crystal	functional	remark	segregation energy relative to the most stable site in bulk Cu (negative = favourable) [eV]
Co diffusion along the Σ13 (320)[001] symmetric tilt grain boundary in fcc Cu	DFT (PBEsol)	the same calculation in r2SCAN missed its lab check	0.08